A Hg atom occupying a Si lattice site (Hg_Si) in quartz (silicon dioxide) (P3_221, No. 154) (net spin 1 μB at charge -1 and 0 μB at charge -2, in a metastable form at charge -2) was studied in r2SCAN (remark: such values missed their lab check), where its reorganisation energy λ for q = -1, starting at the q = -2 equilibrium geometry equals 0.77 eV, its Huang–Rhys factor in charge state -1, starting from the geometry of charge state -2 equals 17, its effective phonon energy ħΩ in charge state -1, along the -1/-2 configuration coordinate equals 32 meV, its reorganisation energy λ for q = -2, starting at the q = -1 equilibrium geometry equals 0.79 eV, its Huang–Rhys factor in charge state -2, starting from the geometry of charge state -1 equals 17 and its effective phonon energy ħΩ in charge state -2, along the -1/-2 configuration coordinate equals 32 meV.